Task: estimate the Meep, on r2SCAN+D4 result for TaW2B3 [Cmcm, No. 63].
Answer: 193 nm extinction ratio as a wire-grid polarizer 26.3 dB and wire-grid transmission for the passed polarisation at 193 nm 31 %

Task: estimate the Meep, on r2SCAN+rVV10 with the gap of HSE06 result for CaZn3Sb8O16 [P2, No. 3].
Answer: 193 nm extinction ratio as a wire-grid polarizer 30.4 dB and wire-grid transmission for the passed polarisation at 193 nm 29 %

Task: estimate the Meep, on r2SCAN result for cubic ReO3 [Pm-3m, No. 221].
Answer: 193 nm extinction ratio as a wire-grid polarizer 4.7 dB and wire-grid transmission for the passed polarisation at 193 nm 33 %

Q: What does Meep, on r2SCAN with the gap of HSE06 give for Ca3Al6N8 [Pbam, No. 55]?
A: The 193 nm extinction ratio as a wire-grid polarizer is 31.6 dB and the wire-grid transmission for the passed polarisation at 193 nm is 23 %.

Task: estimate the Meep, on r2SCAN with the gap of HSE06 result for CaDyTiNbO4N2 [P21, No. 4].
Answer: 193 nm extinction ratio as a wire-grid polarizer 48.1 dB and wire-grid transmission for the passed polarisation at 193 nm 27 %

Task: estimate the Meep, on r2SCAN with the gap of HSE06 result for MgAu2O4 [I41/a, No. 88].
Answer: 193 nm extinction ratio as a wire-grid polarizer 30.9 dB and wire-grid transmission for the passed polarisation at 193 nm 28 %

Q: What does Meep, on r2SCAN with the gap of HSE06 give for BiPdSbO6 [P312, No. 149] (gap: HSE06, wavelength: 193, period: 100, width: 30, height: 150)?
A: The 193 nm extinction ratio as a wire-grid polarizer is 30.9 dB and the wire-grid transmission for the passed polarisation at 193 nm is 28 %.

Q: What does Meep, on r2SCAN with the gap of HSE06 give for K2BaYSe3Br [P21/m, No. 11]?
A: The 193 nm extinction ratio as a wire-grid polarizer is 45.1 dB and the wire-grid transmission for the passed polarisation at 193 nm is 28 %.